{"compound": "NbAu8Al2", "space_group": "C2/m", "method": "r2SCAN", "average Nb Bader charge [e]": 1.23, "average Au Bader charge [e]": -0.61, "average Al Bader charge [e]": 1.82}